Computed values

| compound | space group | functional | theoretical E_gap [eV] |
|---|---|---|---|
| Li4CdP2 | R-3m | BLYP | 0.91 |